According to WC, neutral Mg_In in SrMg2InGe (I4mm) (periodic cell with 25 atoms) has an electronic density of states near the Fermi level (within about 0.4 eV) of 0.273 states/eV per atom. At the r²SCAN level, CaPd4Bi2 (P42/mnm) shows an electronic density of states near the Fermi level (within about 0.4 eV) of 0.506 states/eV per atom. According to HSE, neutral Sc_i in Sc3Pt2Sn3 (P31m) (periodic cell with 24 atoms) has an electronic density of states near the Fermi level (within about 0.4 eV) of 0.362 states/eV per atom. According to GGA-PBEsol, neutral Ag_i in Y4Ag (I4/m) (periodic cell with 25 atoms) has an electronic density of states near the Fermi level (within about 0.4 eV) of 1.276 states/eV per atom. At the r2SCAN+D3(BJ)-ATM+SOC level, Ga substituting for Al in HfRhPtAl (I-4m2) (1 in 8) shows an electronic density of states near the Fermi level (within about 0.4 eV) of 0.267 states/eV per atom. According to HSE12s, Cd substituting for Cr (4-fold site) in Cr23C6 (Fm-3m) (1 in 23) has an electronic density of states near the Fermi level (within about 0.4 eV) of 0.544 states/eV per atom. According to r²SCAN, In_Al (7-fold site) in Sr3Au2Al7 (C2/m) (1-in-21 replacement) has an electronic density of states near the Fermi level (within about 0.4 eV) of 0.392 states/eV per atom. At the BEEF-vdW level, In4Ga3As2Sb5 (P1) shows an electronic density of states near the Fermi level (within about 0.4 eV) of 0.517 states/eV per atom. At the HISS level, neutral V_Mg in MgAgSn (I4/mmm) (periodic cell with 30 atoms) shows an electronic density of states near the Fermi level (within about 0.4 eV) of 0.308 states/eV per atom. According to r²SCAN, Sn_In (site 7 of 7) in In7AsSb6 (Cm) (1-in-21 replacement) has an electronic density of states near the Fermi level (within about 0.4 eV) of 0.108 states/eV per atom. At the HSE level, Si_Al (site 6 of 6) in CoCu3Al6 (P3m1) (1-in-18 replacement) shows an electronic density of states near the Fermi level (within about 0.4 eV) of 0.176 states/eV per atom. According to r²SCAN, a neutral Ni-on-Sn antisite (site 2 of 2) in Ni3Ag3Sn2 (Pmm2) (32-atom cell) has an electronic density of states near the Fermi level (within about 0.4 eV) of 0.681 states/eV per atom. At the r2SCAN+SOC level, Sn_Si in Ti8Si2C3N3 (P-3m1) (dopant: Sn, 16.7%) shows an electronic density of states near the Fermi level (within about 0.4 eV) of 0.323 states/eV per atom. At the GGA-PBEsol level, a neutral Pb vacancy in Zr5Pb3 (P63/mcm) (32-atom cell) shows an electronic density of states near the Fermi level (within about 0.4 eV) of 0.809 states/eV per atom. At the HSE level, Bi_Ni in PdNiGe (P4/nmm) (1-in-8 replacement) shows an electronic density of states near the Fermi level (within about 0.4 eV) of 0.350 states/eV per atom. At the r2SCAN+SOC level, La2Pd4GeAs3 (P-4m2) shows an electronic density of states near the Fermi level (within about 0.4 eV) of 0.410 states/eV per atom.